Task: estimate the LAK on r2SCAN geometries result for a Zn atom (bonded to 4 O; 3.28 Å from the defect) at interstitial H (charge -1; as H on metal; nearest metals Ga at 1.6 Å, Zn at 2.1 Å, Ga at 2.3 Å, Ga at 2.9 Å and Ga at 3.1 Å) in amorphous Ga-Zn-O with Ga:Zn = 2:1 (remark: such values missed their lab check; a learned potential made the glass; usually not the lowest form at this charge; includes a lasting rearrangement of the glass).
Answer: ⁶⁷Zn NMR quadrupolar coupling parameter C_Q 30.3 MHz

Task: estimate the HSE06 hybrid DFT result for a nickel interstitial in monoclinic HfO<sub>2</sub> [P2<sub>1</sub>/c] (net spin moment: 0 μB for charge 0, 1 μB for charge -1) (remark: one charge is never the lowest (negative U); such values missed their lab check).
Answer: Franck–Condon energy E<sub>FC</sub> in final charge state 0, from the ground-state geometry of initial charge state -1 1.16 eV, HR factor, q = 0, starting at the q = -1 geometry 28, effective phonon frequency ħΩ for charge state 0 in the 0/-1 configuration coordinate diagram 35 meV and effective phonon frequency ħΩ for charge state -1 in the 0/-1 configuration coordinate diagram 31 meV